{"formula": "Mg4Pt2Ga3", "sg": "C2/m", "case": "(100) surface, 13.6 Å film", "xc": "HSE06 hybrid DFT", "density of states within about 0.2 eV of the Fermi energy [states/eV per atom]": 0.191}
{"formula": "Nb4Ba5LiO15", "sg": "No. 166", "case": "F on the O site (site 1 of 3), 1/15 substitution", "xc": "r2SCAN meta-GGA", "cell parameter a [Å]": 5.820, "unit-cell parameter c [Å]": 35.89, "avg. dopant–NN distance (2 neighbors) [Å]": 2.229, "relative change in volume per atom [%]": 1.225}
{"formula": "Sn5Se4", "sg": "No. 14", "case": "neutral interstitial Se, Sn-rich case, periodic cell with 36 atoms", "xc": "optB88-vdW", "remark": "doubtful: it includes the strain energy of another functional's geometry", "defect formation energy [eV]": 1.96}
{"formula": "PbSnS2", "sg": "P21/c", "case": "sheet, 1 layer", "xc": "r2SCAN meta-GGA", "calculated minimum direct band gap [eV]": 2.066}
{"formula": "(100) WTiSi surface", "sg": "No. 62", "case": "slab thickness = 10.0 Å", "xc": "vdW-DF-cx", "remark": "doubtful: it includes the strain energy of another functional's geometry", "specific surface energy [J m⁻²]": 3.45}
{"formula": "AlPdLu", "sg": "No. 157", "case": "Ag on the Pd site (6-fold site), 1/9 substitution", "xc": "r2SCAN+rVV10", "density of states within about 0.4 eV of the Fermi energy [states/eV per atom]": 0.554}
{"formula": "(100) Al2Pt5Mg surface", "sg": "No. 139", "case": "slab thickness = 8.0 Å", "xc": "DFT (PBEsol)", "specific surface energy [J m⁻²]": 1.87}
{"formula": "Ga8P7As", "sg": "No. 1", "case": "neutral Ga monovacancy (site 2 of 8), supercell of 32 atoms", "xc": "RS-DDH", "calculated largest eigenvalue gap in the neighborhood of the Fermi level [eV]": 1.477, "calculated energy separation between the highest filled and lowest empty states [eV]": 0.000}
{"formula": "NiAgIn4", "sg": "P4/mmm", "case": "neutral Ni-on-Ag antisite, 24-atom cell", "xc": "r2SCAN meta-GGA", "average outward breathing displacement of the defect's nearest neighbours [Å]": -0.137, "maximum host-atom displacement Δr_max [Å]": 0.140}
{"formula": "Au4ZrSc5", "sg": "No. 123", "case": "Zn on the Au site (site 2 of 2), 1/16 substitution", "xc": "OFR2", "density of states within about 0.4 eV of the Fermi energy [states/eV per atom]": 0.886}
{"formula": "BiPt8", "sg": "No. 12", "xc": "HSE06 hybrid DFT", "V/N [Å³ per atom]": 16.1}
{"formula": "Cd2RbK3Cl4Br4", "sg": "No. 38", "xc": "MS1", "electron band mass [m₀]": 0.50}
{"formula": "SnGe5", "sg": "No. 156", "case": "Al on the Sn site (site 1 of 2), 1/8 substitution", "xc": "HSE06 hybrid DFT", "remark": "doubtful: the cell isn't fully relaxed", "calculated energy separation between the highest filled and lowest empty states [eV]": 0.000}
{"formula": "orthorhombic CuSrO2", "case": "Al on the Cu site, 1/8 substitution", "xc": "HSE06 hybrid DFT", "remark": "doubtful: it includes the strain energy of another functional's geometry", "substitution energy [eV]": -4.58}
{"formula": "ZnRh2Mg2", "sg": "No. 127", "xc": "BEEF-vdW", "remark": "doubtful", "density of states within about 0.2 eV of the Fermi energy [states/eV per atom]": 0.569}
{"formula": "AcAt3", "case": "slab model of the (0001) surface, roughly 12 Å in thickness, outermost At sites occupied by Br", "xc": "r2SCAN meta-GGA", "VBM depth below vacuum [eV]": 5.50}
{"formula": "ScLaGeO5", "sg": "No. 15", "case": "Y on the La site, 1/4 substitution", "xc": "HSE06 hybrid DFT", "calculated largest eigenvalue gap in the neighborhood of the Fermi level [eV]": 5.659, "calculated energy separation between the highest filled and lowest empty states [eV]": 5.659}
{"formula": "Al3Cu7Ru2", "sg": "No. 156", "xc": "DFT (PBEsol)", "density of states within about 0.4 eV of the Fermi energy [states/eV per atom]": 0.503, "Voigt–Reuss–Hill shear modulus [GPa]": 41.58, "Hill-averaged Young's modulus [GPa]": 115.3, "C11 [GPa]": 293.5, "C12 [GPa]": 121.8, "C13 [GPa]": 97.21}
{"formula": "Rh2Ni2AsP", "sg": "P4mm", "xc": "PBEsol+DMFT", "largest screened d-shell local moment in the paramagnetic phase [μB]": 0.018, "largest instantaneous d-shell magnetic moment [μB]": 1.193}
{"formula": "CdRb2F2Cl2", "case": "slab model of the (100) surface, slab thickness of about 9 Å, indexed in the ordered cell, Cd atoms nearest the surface replaced with Hg", "xc": "HSE06 hybrid DFT", "conduction band minimum below the vacuum level [eV]": 2.08}
{"formula": "Bi2Sb4S3Te6", "sg": "Cm", "case": "sheet, 1 layer", "xc": "HISS", "remark": "doubtful", "conduction band minimum below the vacuum level [eV]": 4.45}
{"formula": "CsKC2", "sg": "Pnma", "xc": "r2SCAN meta-GGA", "calculated minimum direct band gap [eV]": 3.885}
{"formula": "(110) full-Heusler AlCo2Mn surface", "case": "slab thickness = 9.9 Å", "xc": "SevenNet-l3i5 (machine-learned potential)", "specific surface energy [J m⁻²]": 2.03}
{"formula": "(100) Au5Hf surface", "sg": "No. 12", "case": "slab thickness = 17.6 Å", "xc": "DFT (PBEsol)", "vacuum work function [eV]": 5.09}
{"formula": "Zn3PdY3Ge2", "sg": "No. 157", "case": "neutral Y monovacancy, 54-site supercell, all Δμ = 0 relative to the elemental phases", "xc": "DFT-LDA", "remark": "doubtful: it includes the strain energy of another functional's geometry", "defect formation energy [eV]": 4.26}
{"formula": "Cu2NiLa", "sg": "No. 2", "xc": "MACE-MPA-0 (machine-learned potential)", "remark": "doubtful: it relaxed to a cell whose proportions differ from the given one's by over 8%", "lowest zone-center optical phonon frequency (negative if imaginary) [cm-1]": 49.62}
{"formula": "InPd2Sb", "sg": "No. 187", "case": "Sn on the In site, 1/8 substitution", "xc": "r2SCAN+SOC", "remark": "doubtful: it includes the strain energy of another functional's geometry", "substitution energy [eV]": 0.00}
{"formula": "(010) CoTiP surface", "sg": "No. 62", "case": "slab thickness = 7.0 Å", "xc": "MS1", "density of states within about 0.2 eV of the Fermi energy [states/eV per atom]": 0.790}
{"formula": "TiMnF6", "sg": "No. 225", "case": "Cl on the F site, 1/24 substitution", "xc": "DFT-LDA", "net spin magnetization integrated over the cell [μB]": 20, "largest single-site spin moment (m_max) [μB]": 4.522}
{"formula": "(11-20) Sc4GaC2Bi surface", "sg": "No. 187", "case": "slab thickness = 8.4 Å", "xc": "HISS", "calculated bandgap energy [eV]": 0.00}
{"formula": "Mo3S2Se4", "case": "neutral Mo monovacancy (next to 1 S and 5 Se) in a sheet, supercell of 27 atoms", "xc": "HSE06 hybrid DFT", "thickness between the outermost atoms [Å]": 3.478, "average outward breathing displacement of the defect's nearest neighbours [Å]": -0.114, "maximum host-atom displacement Δr_max [Å]": 0.333}
{"formula": "Al3Pd5", "sg": "No. 55", "case": "Sn on the Al site (8-fold site), 1/12 substitution", "xc": "DFT-LDA", "remark": "doubtful: it includes the strain energy of another functional's geometry", "substitution energy [eV]": 1.59}